Computed values

InGaZnO$_{4}$ (amorphous, low density, 5.53 g/cm³), O atom (bonded to 3 Ga; 3.97 Å from the defect) at an O vacancy (charge 0; the missing O was bonded to 1 Ga and 2 Zn; nearest metals Zn at 1.7 Å, Ga at 1.9 Å, Zn at 2.5 Å, Zn at 3.3 Å and Ga at 3.8 Å)
functional: HSE06 on r²SCAN geometries
remark: such values missed their lab check; a learned potential made the glass; it may ionize in a larger cell
quadrupole coupling C_Q of ¹⁷O: 4.66 MHz

amorphous In-Ga mixed oxide with a molar In-to-Ga ratio of 1:2, O atom (bonded to 3 Ga; 3.96 Å from the defect) at interstitial H (charge +1; as a hydroxyl; nearest metals Ga at 2.4 Å, Ga at 2.5 Å, In at 2.6 Å, In at 2.9 Å and In at 3.1 Å)
functional: HSE06 on r²SCAN geometries
remark: such values missed their lab check; a learned potential made the glass
quadrupole coupling C_Q of ¹⁷O: 6.61 MHz

amorphous In-Ga-Zn oxide (In:Ga:Zn = 5:1:6), O atom (bonded to 4 Zn; 3.72 Å from the defect) at interstitial H (charge +1; as a hydroxyl; nearest metals Zn at 2.5 Å, Zn at 2.6 Å, In at 2.7 Å, In at 3.0 Å and Zn at 3.3 Å)
functional: LAK on r²SCAN geometries
remark: such values missed their lab check; a learned potential made the glass; the sign means little, as η is near 1
quadrupole coupling C_Q of ¹⁷O: -1.48 MHz

amorphous In-Ga-Zn oxide (In:Ga:Zn = 4:2:3), O atom (bonded to 2 In and 2 Zn; 2.76 Å from the defect) at an O vacancy holding one H (charge +1; as H on metal; the missing O was bonded to 2 In and 1 Ga; nearest metals Ga at 1.7 Å, In at 2.2 Å, In at 2.3 Å, Zn at 2.7 Å and Zn at 3.5 Å)
functional: LAK on r²SCAN geometries
remark: such values missed their lab check; a learned potential made the glass
quadrupole coupling C_Q of ¹⁷O: 2.00 MHz

non-crystalline In–Ga–Zn oxide with [In]:[Ga]:[Zn] = 1:1:4, O atom (of a hydroxyl; neighbours Zn at 2.01 Å (which has 4 O), Zn at 2.12 Å (4 O), In at 2.14 Å (5 O); H at 1.011 Å; 1.01 Å from the defect) at interstitial H (charge +1; as a hydroxyl; nearest metals Zn at 2.3 Å, Zn at 2.4 Å, Zn at 2.4 Å, In at 2.5 Å and Zn at 2.6 Å)
functional: HSE06 on r²SCAN geometries
remark: such values missed their lab check; a learned potential made the glass; includes a lasting rearrangement of the glass
quadrupole coupling C_Q of ¹⁷O: 4.06 MHz
field-gradient asymmetry η: 0.56

non-crystalline In–Ga–Zn oxide with [In]:[Ga]:[Zn] = 2:1:1, O atom (bonded to 2 In and 1 Ga; 2.96 Å from the defect) at an O vacancy (charge 0; the missing O was bonded to 3 In and 1 Ga; nearest metals In at 1.8 Å, Ga at 1.9 Å, In at 2.6 Å, In at 3.4 Å and In at 3.6 Å)
functional: LAK on r²SCAN geometries
remark: such values missed their lab check; a learned potential made the glass
quadrupole coupling C_Q of ¹⁷O: 2.44 MHz

non-crystalline In–Ga–Zn oxide with [In]:[Ga]:[Zn] = 5:1:3, O atom (bonded to 3 In; to 4 In without the defect; 3.58 Å from the defect) at an O vacancy holding one H (charge -1; as H on metal; the missing O was bonded to 3 In and 1 Zn; nearest metals In at 1.9 Å, Zn at 2.3 Å, In at 2.3 Å, In at 2.5 Å and In at 3.7 Å)
functional: r2SCAN meta-GGA
remark: such values missed their lab check; a learned potential made the glass; it may ionize in a larger cell; metals trap two of the electrons, and in HSE06 such forms are almost never as stable as charge +1; the sign means little, as η is near 1
quadrupole coupling C_Q of ¹⁷O: 3.78 MHz
field-gradient asymmetry η: 0.93